Simulation summary

MACE-MPA-0 (machine-learned potential) gives tetragonal WRu$_{2}$(001) surface [No. 141] (11.7 Å film) a surface formation energy of 2.98 J m⁻².
DFT-HSE06 gives the (100) surface of SrRuGe3 [I4mm] (11.1 Å film) (remark: doubtful: it includes the strain energy of another functional's geometry) a surface formation energy of 0.95 J m⁻².